compound; symmetry; system; functional; remark; result
triclinic (NH4)7Cu(NH3)(IO4)8; P1; -; HSE06+D3; -; net magnetic moment μ 0.00 μB per atom
monoclinic potassium scandium iridium oxide (K15Sc7Ir8O30); C2/m; -; hybrid DFT (HSE06); -; "calculated minimum direct band gap 3.48 eV; calculated energy gap including spin-orbit interaction 3.45 eV; density 6.14 g cm⁻³; E_hull (compound itself excluded from the hull) 12 meV per atom"
rhombohedral barium scandium tantalum nitride (BaSc2Ta2N5); R-3m; (0001) facet; r2SCAN+rVV10; -; work function Φ 2.73 eV
cubic Pa-V compound PaV26; Im-3m; -; DFT (r2SCAN); the magnetic order is undecided; "maximum local moment m_max 0.93 μ_B; volume magnetization μ_0M 0.00 T; magnitude of the spin polarization at the Fermi level 0.00 %; energy of the lowest non-ferromagnetic order relative to the ferromagnetic state -9 meV per magnetic atom"
orthorhombic Zr-In-Ga-Sn compound Zr5In7Ga5Sn3; F222; -; DFT (r2SCAN); -; bulk modulus 93 GPa
Na4Fe5Ge4Si3O24; P1; -; r2SCAN+U; -; "elastic shear modulus 53 GPa; E-modulus 134 GPa"
double perovskite Ca2GaTaO6; -; neutral O vacancy (VO), oxygen-rich environment; DFT (r2SCAN); -; energy of formation 6.05 eV
NbSi; Pnma; -; DFT (r2SCAN); -; "density 6.54 g cm⁻³; E_hull (compound itself excluded from the hull) 60 meV per atom; E_coh per atom 6.14 eV/atom; DOS at E_F 0.54 per eV per atom"
monoclinic HgZn36Mn2PtTe40; Pm; -; r2SCAN+rVV10; -; "density 5.83 g cm⁻³; E_hull (compound itself excluded from the hull) 30 meV per atom; E_coh per atom 2.68 eV/atom; DOS at E_F 0.08 per eV per atom"
rhombohedral barium nickel oxide (Ba3NiO4); R-3c; -; DFT (r2SCAN); -; heat of formation -2.37 eV/atom
triclinic Na3Ga(PO4)2; P-1; -; DFT (r2SCAN); -; "extraction voltage of the most weakly bound Na atom 4.84 V; effective volume of the most weakly bound Na atom -1.0 Å^3; binding energy of the most weakly bound Na atom 4.84 eV; change in net cell magnetisation due to a single neutral Na vacancy 1 μ_B; Na deintercalation onset voltage 4.84 V"
BaSrGeO4; P212121; -; DFT (r2SCAN); -; net magnetic moment μ 0.00 μB per atom
tetragonal Th-Au-In-Al compound ThAu2InAl; P4/nmm; -; DFT (r2SCAN); -; bulk modulus 117 GPa
monoclinic osmium zinc aluminum silicide (Os4ZnAl6Si); P2_1; -; DFT (r2SCAN); -; ion-clamped dielectric constant (r²SCAN) 18.78
orthorhombic Ca4(CN2)N2; Pnma; -; r2SCAN+rVV10; -; atomic volume 15.2 Å^3/atom
triclinic tin niobium oxide (Sn2Nb2O7); P1; -; r2SCAN+rVV10; -; net magnetic moment μ 0.00 μB per atom